Calculated properties

Within PBEsol, NaScW2O8 (P-3m1) (remark: doubtful) is found to have a directionally averaged hole effective mass (harmonic mean) of 3.597 mₑ.